r²SCAN gives ThUAs₂ [R-3m, No. 166] a formation energy of -1.39 eV per atom.